Simulation summary

crystal & space group & functional & computed minimum direct energy gap [eV] \\
\hline
ordered AgGaS₁.₅Se₀.₅ & C2 & HISS & 2.635 \\